Calculated properties

| Formula | Symmetry | System | Method | Result |
|---|---|---|---|---|
| PtPdS4 | P21/c, monoclinic | point defect I(S) (next to 2 Pd and 1 S), 12.5% I substitution | r²SCAN+rVV10 | a-axis length 8.266 Å; length of lattice vector b 5.449 Å; length of lattice vector c 5.590 Å; avg. dopant–NN distance (3 neighbors) 2.837 Å; atomic volume change ΔΩ/Ω0 6.329 % |
| Ni7RhAl8 | I4/mmm | close pair | r2SCAN | minimum Rh–Rh separation 2.896 Å |
| Ti5S4 | I4/m, tetragonal | point defect Se(S), on 1 of 12 sublattice sites | r2SCAN | DOS within ~0.4 eV of EF 0.724 states/eV per atom |
| Mg4Sn3GeN8 | P1, triclinic | - | PBEsol | harmonic mean of the directional hole effective masses 0.460 m_e; formation energy referenced to the Pna21 phases of MgGeN2 and MgSnN2 8.710 meV atom⁻¹ |